Within HSE, Ga_As near the Al2O3/cation-terminated In0.5Ga0.5As(001) interface (0.7 Å into the In0.5Ga0.5As from interface 2, the lower cation-terminated (001) face of In0.5Ga0.5As against Al2O3, at a site bonded to 2 Ga + 2 In, Fermi level at the VBM of In0.5Ga0.5As, against α-Ga and grey As) (remark: one site in one model; includes a wider rearrangement of the stack; the defect moves or rebonds away from this site; not converged with the cell's size; a hybrid's energy for a metal is a doubtful reference; not checked against measurements) is found to have a formation energy (charge +2) of 0.30 eV and a formation energy (charge +1) of 0.94 eV. Within r²SCAN, C on Si's site near the interface of nitrided SiO2 on the polar faces of 4H-SiC (0.9 Å into the amorphous SiO2 from interface 2, the C face, (000-1), of 4H-SiC against nitrided SiO2, at a site bonded to 1 C + 3 O, Fermi level at the VBM of 4H-SiC, against graphite and Si) (remark: one site in one model; its depth differs with its charge; not checked against measurements) is found to have a formation energy (charge +1) of 5.95 eV and a formation energy (charge -1) of 9.00 eV.